First-principles data

At the HSE level, CuAuBiSn2 in P3m1 shows an electronic density of states near the Fermi level (within about 0.2 eV) of 0.382 states/eV per atom. According to GGA-PBEsol, AgCu4In3 in No. 156 has an electronic density of states near the Fermi level (within about 0.2 eV) of 0.328 states/eV per atom. According to LDA, Al4N2AsSb in No. 156 (under 20 GPa pressure) has an electronic density of states near the Fermi level (within about 0.2 eV) of 0.240 states/eV per atom. At the LDA level, Pb5Bi2O2 in No. 123 shows an electronic density of states near the Fermi level (within about 0.2 eV) of 0.096 states/eV per atom. At the GGA-PBEsol level, Zr2TiBi in No. 63 shows an electronic density of states near the Fermi level (within about 0.2 eV) of 1.116 states/eV per atom. At the HSE level, CoPt2Cu3 in No. 47 shows an electronic density of states near the Fermi level (within about 0.2 eV) of 0.270 states/eV per atom, a spin polarization around the Fermi energy of -13.15 % and a largest local spin magnetic moment μ_spin of 2.394 Bohr magnetons. At the GGA-PBEsol level, Zr5Ni4Al in P4/m (-0.8% uniaxial strain along [110]) shows an electronic density of states near the Fermi level (within about 0.2 eV) of 0.710 states/eV per atom, a strain energy E_s of 0.457 meV/atom and a uniaxial stress σ (positive in tension) of -0.943 GPa. According to HISS, Ti6SnBi2 in No. 189 (remark: doubtful: the average over energy may be far from the value at the Fermi level itself, and can even change the other way) has an electronic density of states near the Fermi level (within about 0.2 eV) of 0.362 states/eV per atom. At the OFR2 level, CrAu5As in No. 123 (remark: not the ground state) shows an electronic density of states near the Fermi level (within about 0.2 eV) of 0.488 states/eV per atom, a spin polarization around the Fermi energy of 16.79 % and a largest local spin magnetic moment μ_spin of 3.810 Bohr magnetons. According to LAK, B2 ruthenium monoaluminide in No. 221 ((110) in-plane biaxial strain of -1.6%) has an electronic density of states near the Fermi level (within about 0.2 eV) of 0.737 states/eV per atom, a Fermi velocity averaged over the Fermi surface of 5.889 10⁵ m/s, a strain energy E_s of 9.064 meV/atom and a mean in-plane normal stress in the tension-positive convention of -6.984 GPa. According to TASK, W2PtAl3 in No. 166 (in the unit cell of Ta2PtAl3) has an electronic density of states near the Fermi level (within about 0.2 eV) of 0.400 states/eV per atom. At the r²SCAN+SOC level, BaSrMg2In6 in C222 (-4.5% biaxial strain in the (001) plane) shows an electronic density of states near the Fermi level (within about 0.2 eV) of 0.319 states/eV per atom.